First-principles data

When a neutral N antisite on the S site in Sc₂NS in P6₃/mmc (relative to the pure elements, supercell of 32 atoms) is calculated with optB88-vdW (remark: doubtful: it includes the strain energy of another functional's geometry), the defect formation enthalpy ΔH_f is 1.43 eV.

We ran PET-OMat-S (machine-learned potential) on a neutral Ru-on-Cu antisite in SrRuCuO5 in C2/c (32-atom cell, from the pure elements) and found that its defect formation enthalpy ΔH_f is -1.24 eV.

We ran GGA-PBEsol on a neutral Ca-on-Al antisite (next to 10 Al) in CaRhAl11 in P-1 (26-atom cell, from the pure elements) and found that its defect formation enthalpy ΔH_f is 1.14 eV.

We ran HSE on a neutral N vacancy (site 6 of 7) in Al₈N₇P in Cm (relative to the pure elements, supercell of 32 atoms) (remark: doubtful: it includes the strain energy of another functional's geometry) and found that its defect formation enthalpy ΔH_f is 4.40 eV.

When a neutral Br-on-Cl antisite in Sr3AsClBr2 in P4/mmm (28-atom cell, from the pure elements) is calculated with optPBE-vdW (remark: doubtful: it includes the strain energy of another functional's geometry), the defect formation enthalpy ΔH_f is 0.35 eV.

When a neutral Pt vacancy (site 1 of 5) in FePt₁₂In₃ in P4/mmm (relative to the pure elements, supercell of 32 atoms) is calculated with GGA-PBEsol, the defect formation enthalpy ΔH_f is 1.82 eV.

When a neutral Mn antisite on the Ta site in Ta₃Mn in Pm3̄n (manganese-rich, 32 atoms/cell) is calculated with MACE-MPA-0 (machine-learned potential), the defect formation enthalpy ΔH_f is 0.38 eV.

When a neutral Zr vacancy in ZrTa₂AlC₂ in P6₃/mmc (relative to the pure elements, supercell of 48 atoms) is calculated with r²SCAN, the defect formation enthalpy ΔH_f is 5.68 eV.

When a neutral Mg vacancy (site 1 of 3) in Mg₅Pt₆Al in Immm (relative to the pure elements, supercell of 24 atoms) is calculated with HSE (remark: doubtful: it includes the strain energy of another functional's geometry), the defect formation enthalpy ΔH_f is 2.32 eV.

We ran r²SCAN+SOC on a neutral Sb antisite on the Te site in AuSbTe₂ in Cmmm (relative to the pure elements, supercell of 32 atoms) (remark: doubtful: it includes the strain energy of another functional's geometry) and found that its defect formation enthalpy ΔH_f is -0.12 eV.

When a neutral Pt antisite on the Cu site (next to 9 Cu and 4 Pt) in PtAgCu₃ in I4mm (relative to the pure elements, supercell of 25 atoms) is calculated with AM05 (remark: doubtful: it includes the strain energy of another functional's geometry), the defect formation enthalpy ΔH_f is -0.05 eV.

We ran MACE-MPA-0 (machine-learned potential) on a neutral Ir antisite on the Si site in TaIrSi in Pnma (relative to the pure elements, supercell of 24 atoms) and found that its defect formation enthalpy ΔH_f is 1.84 eV.

We ran N12 on neutral Co in an interstitial position in B1 InN (relative to the pure elements, supercell of 32 atoms) (remark: doubtful: it includes the strain energy of another functional's geometry) and found that its defect formation enthalpy ΔH_f is 3.39 eV.

When a neutral Zn self-interstitial in Ca₂Pt₄ZnSn₃ in P4̄m2 (relative to the pure elements, supercell of 30 atoms) is calculated with r²SCAN+SOC (remark: doubtful: it includes the strain energy of another functional's geometry), the defect formation enthalpy ΔH_f is 1.06 eV.

When neutral N in an interstitial position in NbVB in I4/mmm (relative to the pure elements, supercell of 30 atoms) is calculated with HSE (remark: doubtful: it includes the strain energy of another functional's geometry), the defect formation enthalpy ΔH_f is 0.63 eV.

We ran OFR2 on a neutral Al antisite on the Ti site (next to 4 Al, 6 Nb and 4 Ti) in Ti₃Nb₂Al₂ in R3̄m (relative to the pure elements, supercell of 28 atoms) (remark: doubtful: it includes the strain energy of another functional's geometry) and found that its defect formation enthalpy ΔH_f is -0.36 eV.